First-principles data

We ran HSE06 on a Ga vacancy near the interface of Al2O3 on In0.5Ga0.5As(110) (1.0 Å into the In0.5Ga0.5As from interface 1, the upper (110) face of In0.5Ga0.5As against Al2O3, at a site bonded to 3 As + 1 O) (remark: one site in one model; one charge is only metastable; includes a wider rearrangement of the stack; not converged with the cell's size; this method missed its lab check) and found that its transition level above valence band of In0.5Ga0.5As (0/-1) is -0.07 eV, its transition level below conduction band of In0.5Ga0.5As (0/-1) is 0.59 eV, its transition level above valence band of amorphous Al2O3 (0/-1) is 4.03 eV, its transition level below conduction band of amorphous Al2O3 (0/-1) is 1.41 eV, its transition level above valence band of In0.5Ga0.5As (-1/-3) is 0.94 eV and its transition level below conduction band of In0.5Ga0.5As (-1/-3) is -0.42 eV.